crystal & functional & remark & thermodynamic threshold (T = 0 K) [eV] \\
\hline
gas-phase dissociative electron attachment e⁻ + MoOCl(NEt2) → MoOCl⁻ + NEt2 & r2SCAN-D4//ωB97X-D3(BJ) & not checked against measurements; a ground state's spin is unsure & 2.00 \\